Simulation summary

| compound | symmetry | system | functional | remark | volume [Å³ per atom] |
|---|---|---|---|---|---|
| W<sub>2</sub>V<sub>2</sub>S<sub>5</sub>Te<sub>3</sub> | Pm, no. 6 | biaxially strained by -2.25% in the (100) plane | rev-vdW-DF2 | - | 20.0 |
| PbCdSe2 | P3m1 | - | SevenNet-l3i5 (machine-learned potential) | - | 34.8 |
| CaGa2SiO6 | Cc | - | HSE06 hybrid DFT | - | 11.3 |
| Ru<sub>5</sub>RhPt<sub>2</sub> | P3m1, no. 156 | uniaxial strain ε = +2.25% along [11-20] | DFT (PBEsol) | - | 13.9 |
| IrSiP | Pmn2<sub>1</sub>, no. 31 | biaxially strained by -0.75% in the (010) plane | r2SCAN meta-GGA | - | 15.1 |
| C<sub>4</sub>H<sub>8</sub>N<sub>2</sub>O<sub>2</sub>Se | P-1, no. 2 | biaxially strained by +1% in the (010) plane | PET-MAD-S 1.6+D3(BJ) (machine-learned potential) | - | 9.8 |
| Ru<sub>6</sub>AgCu | C2/m, no. 12 | - | SevenNet-0 (machine-learned potential) | doubtful: it relaxed to a cell whose proportions differ from the given one's by over 8% | 14.6 |
| CaRuFeP<sub>2</sub> | I-4m2, no. 119 | - | r2SCAN meta-GGA | - | 15.3 |